{"compound": "LiBe2AlO4", "space_group": "R3m", "method": "DFT-r2SCAN", "bulk modulus [GPa]": 182}
{"compound": "Ti3Se4", "space_group": "P6_3/m", "system": "(10-10) surface", "method": "DFT-r2SCAN", "surface energy [J/m²]": 0.61}